Computed values

formula	symmetry	functional	colour CIELAB (L*)	colour CIELAB (a*)	colour CIELAB (b*)	colour CIELAB (C*)
orthorhombic LaIrZn3	Cmcm, orthorhombic	r2SCAN meta-GGA	80	6	5	8
CuAl	C2/m	r2SCAN meta-GGA	87	-1	-1	2
orthorhombic Nb12In3Si	Pmmm, orthorhombic	r2SCAN meta-GGA	80	2	1	3
tetragonal TiGeSe	P4/nmm, tetragonal	r2SCAN meta-GGA	77	0.00	0.00	0.00
Mg2Au3Al2	C2/m	r2SCAN meta-GGA	84	0.00	-3	3
monoclinic Y3Ag2Al4	C2/m, monoclinic	r2SCAN meta-GGA	75	4	5	6
tetragonal MgTi2Sn	P4/mmm, tetragonal	r2SCAN meta-GGA	76	2	3	4
tetragonal MoCrNi2	I4/mmm, tetragonal	r2SCAN meta-GGA	84	0.00	3	3
orthorhombic AgIn	Pmmn, orthorhombic	r2SCAN meta-GGA	91	0.00	-1	1
hexagonal Hf3Mn3Ge2Si	P-62m, hexagonal	r2SCAN meta-GGA	77	-1	8	8
orthorhombic Hf4GeC2	Cmcm, orthorhombic	r2SCAN meta-GGA	70	0.00	-1	1
hexagonal Ru6CuP4	P-6m2, hexagonal	r2SCAN meta-GGA	78	1	5	5